Calculated properties

compound, symmetry, system, theory, remark, result, measured
Sn₂Si₃, "R3m, rhombohedral", -, PET-OMat-S (machine-learned potential), -, V/N 26.3 Å³/atom, -
Ga₅P₃Sb₂, "R3m, rhombohedral", -, r²SCAN, -, cell length a 4.051 angstrom; c-axis lattice parameter 49.69 angstrom; crystallographic density Dx 4.833 g cm⁻³; ⟨dNN⟩ 2.428 angstrom; minimum distance from P to its nearest neighbors 2.348 angstrom; longest center-to-vertex distance in the P coordination polyhedron 2.447 angstrom, -
CsGaTe₂, "C2, monoclinic", -, PET-OMAD-S (machine-learned potential), -, enthalpy of formation -0.67 eV per atom, -
ZrSnO₄, "Cmmm, orthorhombic", -, WC, -, "calculated direct gap Eg,dir 1.905 eV", -
CdHg₂S₂Se, "C2, monoclinic", -, HSE06, -, calculated VBM–CBM gap 1.81 eV, -
Cu₂CdSiSTe₃, "Cm, monoclinic", -, AM05, doubtful: it includes the strain energy of another functional's geometry, enthalpy of formation -0.21 eV per atom, -
CdSiBi₂, "I4̄2d, tetragonal", [100] axis strained uniaxially by +2%, LDA, -, lowest zone-center optical phonon frequency (negative if imaginary) 18.23 cm^-1, -
NiPtO₃, "R3̄, rhombohedral", -, PBEsol, -, maximum spin magnetic moment on a single atom 1.385 Bohr magnetons, -
CsRbCd₂Bi₂, "P4mm, tetragonal", -, r²SCAN, without LO-TO splitting, highest Γ-point phonon frequency 123 cm^-1, -
TiCuAl₆, "P4/mmm, tetragonal", -, LDA, -, density of states within about 0.2 eV of the Fermi energy 0.546 states/eV per atom, -
TiSi2-type TiGe₂, -, (001)-plane biaxial strain: +1%, r²SCAN, -, longest center-to-vertex distance in the Ge coordination polyhedron 2.954 angstrom; strain perpendicular to the (001) plane -0.363 %, -
Hf₂S, "P6₃/mmc, hexagonal", (0001)-plane biaxial strain: +1.5%, r²SCAN, without LO-TO splitting, highest Γ-point phonon frequency 311 cm^-1, -
Ga4P2AsSb, Pmm2, -, PBEsol, -, incompressibility 71 GPa, -
In₂Al₃As₄P, "R3m, rhombohedral", -, r²SCAN, -, CBM effective mass 0.10 m_e, -
NaIrSe2, P-3m1, -, PBEsol, -, directionally averaged hole effective mass (harmonic mean) 0.914 m_e; isotropic shear modulus μ (Hill approximation) 33.44 GPa; E_VRH 85.37 GPa; elastic constant C11 145.3 GPa; elastic constant C12 50.48 GPa, -
Rh7Ga, Fm-3m, -, PET-MAD-S 1.6 (machine-learned potential), -, V/N 13.7 Å³/atom, -
LaZnAl, "P6̄m2, hexagonal", -, PBEsol, -, in-plane ρ0 × λ (⊥ c) 18.30 10⁻¹⁶ Ω m²; ρλ along the c-axis 10.54 10⁻¹⁶ Ω m², -
SnGe₄SSe₄, "R3m, rhombohedral", [0001] axis strained uniaxially by -3%, SevenNet-l3i5 (machine-learned potential), without LO-TO splitting, highest Γ-point phonon frequency 250 cm^-1, -
ScZn₂In, "P4/mmm, tetragonal", -, PET-OMat-S (machine-learned potential), -, elastic constant C44 47.89 GPa; Poisson's ratio νH in the Hill approximation 0.314; longitudinal sound speed in the polycrystalline material 4.115 km/s; transverse elastic wave velocity in the polycrystal 2.143 km/s; Debye temperature derived from elastic moduli 268.4 K, -
Ta2W3CN4, P-6m2, -, r²SCAN, -, V/N 10.6 Å³/atom, -
Sn₄Se₇S, "R3m, rhombohedral", -, r²SCAN+rVV10, doubtful, directionally averaged hole effective mass (harmonic mean) 0.758 m_e, -
HgGeSb2, R-3m, on the lattice of InGeSb2, HSE06, -, density of states within about 0.2 eV of the Fermi energy 0.449 states/eV per atom; ⟨vF⟩ 10.62 10⁵ m/s, -
Ga₆Se₅S, "P3m1, trigonal", [11̄00] axis strained uniaxially by +0.8%, r²SCAN+D3(BJ), -, cell length a 3.748 angstrom; c-axis lattice parameter 23.91 angstrom; crystallographic density Dx 4.850 g cm⁻³; ⟨dNN⟩ 2.429 angstrom; minimum distance from Ga to its nearest neighbors 2.373 angstrom; longest center-to-vertex distance in the Ga coordination polyhedron 2.455 angstrom, -
CaPdF₆, "Fm3̄m, cubic", -, HLE17, doubtful, CBM effective mass 2.23 m_e, -
In3Al2P2As3, Imm2, +1.5% shear strain between [100] and [001], HSE06, -, "calculated direct gap Eg,dir 1.462 eV; total energy per atom referenced to zero strain 0.841 meV/atom; shearing stress (τ) 0.718 GPa", -
TaAl3, P63/mmc, -, HSE06, -, enthalpy of formation -0.17 eV per atom, "TaAl3 (I4/mmm): formation enthalpy -0.247 eV/atom (298 K, Knudsen effusion mass spectrometry)"
Sn₇S₂Se₂Te₃, "C2/m, monoclinic", -, r²SCAN, -, enthalpy of formation -0.33 eV per atom, -
In3N2P, I-4m2, -, HSE06, -, V/N 18.4 Å³/atom, -
K₂ZrRuO₆, "Fm3̄m, cubic", -, r²SCAN, -, V/N 12.8 Å³/atom, -
Hf2CS, R3m, -, PBEsol, -, V/N 14.5 Å³/atom, -
Zr₃Ir₂NiZnAl₂, "Amm2, orthorhombic", -, HSE06, -, calculated VBM–CBM gap 0.00 eV, -
Al4As3Sb, P-4m2, -, GFN1-xTB (tight binding), without LO-TO splitting, highest Γ-point phonon frequency 384 cm^-1, -